Measurements on Al2 Cd1 S4 (tetragonal, I-4) find a band gap of 4.2 eV (approximate).
Task: estimate the r2SCAN+D3(BJ) result for Al2 Cd1 S4 (#141).
Answer: computed widest gap near the Fermi level 3.012 eV and computed gap between filled and empty levels 3.012 eV

Q: What does GGA-PBEsol give for an O substitutional on N (O_N) in N1 Ta1 (#189) (1 in 18)?
A: The substitution energy is -0.51 eV.

Task: estimate the DFT-LDA result for Mg2 O10 Sn1 Ti3 (#8).
Answer: density 4.269 g/cm³, mean distance to the nearest neighbour 1.900 Å, lattice constant a 9.797 Å, lattice constant b 3.749 Å, lattice constant c 9.975 Å and β of the conventional cell 90.92 °

Task: estimate the GGA-PBEsol result for Pt6 S1 Te5 (010) (#8) (11.7 Å film).
Answer: work function 4.88 eV

In experiments on MoC (phase not stated), the work function is 3.8 eV.
Q: What does GGA-PBEsol give for WC-type MoC (11-20) (7.3 Å film)?
A: The work function is 4.32 eV.

Q: What does PET-OMat-S (machine-learned potential) give for C4 Hf3 Nb1 (11-20) (#166) (8.1 Å film)?
A: The surface energy is 3.25 J/m2.

When CdO (Fm-3m) is measured, the optical gap is 2.5 eV.
Task: estimate the HSE result for wurtzite CdO (P63mc).
Answer: computed band gap 1.12 eV

Q: What does SevenNet-l3i5 (machine-learned potential) give for Cd2 S3 Te2 Zn3 (#160)?
A: The shear modulus (Hill average) is 16.04 GPa, the Young's modulus (Hill average) is 43.41 GPa, the elastic constant C11 is 67.40 GPa, the elastic constant C12 is 40.60 GPa, the elastic constant C13 is 34.53 GPa and the elastic constant C33 is 92.18 GPa.

Task: estimate the HSE06@PBE result for Ge2 Se1 Sn1 Te2 (010) (#8) (6.3 Å film).
Answer: electron affinity 3.90 eV

As measured, Cu1 O1 (C2/c) has a work function of 5.34 eV (photoemission).
Task: estimate the GGA-PBEsol result for Cu1 O1 (101) (#131) (7.7 Å film).
Answer: work function 5.53 eV

Q: What does GGA-PBE give for a S substitutional on Sb (S_Sb) in Al3 As2 Sb1 (#119) (1 in 5)?
A: The lattice constant a is 4.118 Å, the lattice constant c is 17.66 Å, the mean distance from the doped site to its 4 nearest neighbours is 2.470 Å and the change in volume per atom is -2.610 %.

Q: What does r2SCAN+rVV10 give for a sheet of β-H₂NiO₂ (1 layer)?
A: The largest spin moment on one atom is 1.685 μB.

Task: estimate the PET-OMat-S (machine-learned potential) result for a Si substitutional on Ga (Si_Ga) in CsCl-type IrGa (#221) (1 in 16).
Answer: substitution energy 0.13 eV

Q: What does GGA-PBEsol give for the neutral Al vacancy (V_Al) (site 4 of 4) in Al4 N3 P1 (#156) (32-atom cell, from the pure elements)?
A: The formation energy is 3.70 eV.

As measured, Fe (Im-3m) has a mean surface energy of 2.1 J/m² (generally measured just below the melting point).
Q: What does r²SCAN give for bcc Fe (001) (#229) (7.1 Å film) (remark: doubtful: it includes the strain energy of another functional's geometry)?
A: The surface energy is 2.36 J/m2.

Q: What does PBE+D3(BJ) give for neutral antisite Ca on the Hg sublattice (Ca_Hg) in Ca1 Hg1 (#65) (under +1% of biaxial strain in the (110) plane, 32-atom cell)?
A: The density of states within about 0.4 eV of the Fermi level is 0.615 states/eV per atom.